First-principles data

crystal  system  theory  remark  result
Mo on the Si site at the coincidence interface between tetragonal MoSi2(110) and Ti-terminated TiN(111)  single antisite per 0.71 nm², domain-matched 4:9 in surface cells, rotated 0.1°, residual strain of 0.9% and 0.6% in the TiN  r2SCAN  not checked against measurements; an idealized interface, with no sites tried inside the TiN; the conductor would break within itself first  free-surface segregation energy from a substitutional site in bulk MoSi2 (negative if bound) (antisite atom on the TiN fracture surface) -0.50 eV
Mn substituting for Si at the coincidence interface of tetragonal MoSi2(110) with Si-terminated 3C-SiC(111)  one solute atom per 0.71 nm², matched at 4:9 surface cells, rotated by 0.1°, SiC strained by -2% and -2.3%  r2SCAN  not checked against measurements; an idealized interface, with no sites tried inside the SiC  substitutional-solute segregation energy to the MoSi2 fracture surface from bulk MoSi2 (negative for favorable segregation) -1.34 eV
Si substituting for Mo at the (103)[010] symmetric tilt grain boundary in C11b MoSi2  one antisite atom per 0.99 nm²  r2SCAN  not checked against measurements  surface segregation energy of an antisite defect in bulk MoSi2, most stable site on either fracture surface, negative if bound -4.26 eV